Calculated properties

crystal; symmetry; case; theory; remark; result; experiment
potassium hexafluorotechnetate(IV) (K2TcF6); P-3; point defect Na_K, sublattice concentration 1/6; DFT (r2SCAN); -; "unit cell dimension a 5.714 angstrom; lattice parameter c 4.539 angstrom; average distance from the impurity site to the 12 nearest atoms 2.876 angstrom; relative variation of the volume per atom -1.767 %"; -
TiMo3Te8; Cm; -; DFT (r2SCAN); -; mean density of states in a window of roughly ±0.4 eV centred on E_F 0.431 states/eV per atom; -
YbPt2; Fd-3m; point defect Cu_Pt, sublattice concentration 1/16; DFT (r2SCAN); -; substitution energy 0.87 eV; -
LaNiO3; R-3c; (11-20) surface, 5.4 Å film; hybrid DFT (HSE06); -; max. atomic spin moment m_s 0.961 μ_B; -
IrPdCuGa; F-43m; (110) surface, 8.4 Å thick; hybrid DFT (HSE06); -; work function φ 4.98 eV; -
W2MoVO8; -; (010) thin film, film thickness ~10 Å, plane indexed on the ordered lattice, S replacing the outermost O atoms; DFT (r2SCAN); doubtful; "mean density of states in a window of roughly ±0.2 eV centred on E_F 0.370 states/eV per atom; near-E_F spin polarization -0.35 %; max. atomic spin moment m_s 1.477 μ_B"; -
Pb5SSe3Te; Cm; -; DFT-PBEsol; -; E_form -0.50 eV per atom; -
FeAs4; C2/m; (001) surface, 9.3 Å thick; hybrid DFT (HSE06); doubtful: it includes the strain energy of another functional's geometry; surface energy σ 1.64 J m-2; -
Sr4Mg3Al; P4/mmm; (110) surface, 5.7 Å thick; DFT (r2SCAN); -; mean density of states in a window of roughly ±0.2 eV centred on E_F 0.867 states/eV per atom; -
Ga3Al3P5As; P2; neutral point defect Ga_Al (next to 4 P), 24 atoms/cell; DFT-PBEsol; -; "calculated largest energy gap near the Fermi level 1.353 eV; calculated occupied-unoccupied gap 1.353 eV"; -
Al2MoO6; P42/mnm; (100) surface, 4.5 Å thick; HSE12s; -; calculated direct gap E_g,dir 3.371 eV; -
PdCu2Sn4; R-3m; (10-11) surface, 7.3 Å thick; DFT (r2SCAN); -; work function φ 4.33 eV; -
AgGa7; Fm-3m; neutral point defect Ga_i, 32 atoms/cell; DFT-PBEsol; -; mean density of states in a window of roughly ±0.4 eV centred on E_F 0.385 states/eV per atom; -
NbSe2I2; C2/m; sheet, 1 layer; r²SCAN+D3(BJ); -; ionization potential (IP) 5.45 eV; -
K4InGa3S8; P1; -; WC; doubtful: it includes the strain energy of another functional's geometry; E_form -1.06 eV per atom; -
ScCuSnSe2Te; Cmcm; Ga substituting for Sn, 1 in 6; DFT (r2SCAN); -; substitution energy 0.06 eV; -
RuPt2CuAl2; P-4m2; neutral point defect Cu_i, 24 atoms/cell; DFT-PBEsol; -; mean density of states in a window of roughly ±0.4 eV centred on E_F 0.660 states/eV per atom; -
YInSnBr6; P312; (11-20) surface, 11.1 Å thick; DFT (LDA); -; calculated direct gap E_g,dir 2.694 eV; -
Ga6Al2P3As5; Pm; neutral point defect V_As (site 2 of 5), 32 atoms/cell; hybrid DFT (HSE06); -; "calculated largest energy gap near the Fermi level 0.700 eV; calculated occupied-unoccupied gap 0.000 eV"; -
Y3AsS2; P-3m1; (11-20) surface, 3.9 Å thick; r²SCAN+SOC; -; work function φ 2.73 eV; -
BaIr2RhGa4; R-3m; point defect Co_Ir, sublattice concentration 1/8; PET-OMat-S (machine-learned potential); -; substitution energy 0.79 eV; -
NaRuPb2O6; P21/c; (001) surface, 4.0 Å film; DFT (r2SCAN); -; ionization potential (IP) 5.27 eV; -
gallium antimonide (GaSb); P42/mnm; neutral point defect Ga_Sb, 32 atoms/cell; hybrid DFT (HSE06); -; "calculated largest energy gap near the Fermi level 0.394 eV; calculated occupied-unoccupied gap 0.000 eV"; undoped GaSb (phase not stated): band gap 0.7 eV (single crystal, 298 K, E0 transition, optical measurement)
Pt3Au; P4/mmm; (110) surface, 7.9 Å thick; DFT-PBEsol; -; mean density of states in a window of roughly ±0.2 eV centred on E_F 1.387 states/eV per atom; -